Calculated properties

According to LAK on r²SCAN geometries, a Zn atom (neighbours O at 1.88, 1.91, 1.92 and 2.07 Å; nearest metal Zn at 2.89 Å; 2.64 Å from the defect) at an O vacancy (charge +1; the missing O was bonded to 1 In, 1 Ga and 2 Zn; nearest metals In at 1.7 Å, Ga at 2.0 Å, Zn at 2.3 Å, Zn at 2.6 Å and Ga at 3.5 Å) in InGaZnO4 (amorphous, quench rate = 3 K/ps) (remark: a learned potential made the glass; this form is never the stable one in HSE06) has a l = 0 component of the spin population in the atom's PAW augmentation sphere of -0.002 electrons, a p contribution to the atom's net spin in its projector augmented-wave (PAW) sphere of -0.002 electrons and an atomic d spin population ρ_d within the PAW radius of 0.006 electrons.